At the HSEsol level, a neutral Na-on-Sn antisite (3-fold site) in KNaSn2Cl6 (space group R3) (30-atom cell) shows a computed largest gap near E<sub>F</sub> of 2.454 eV and a computed gap between the highest occupied and lowest unoccupied levels of 0.000 eV.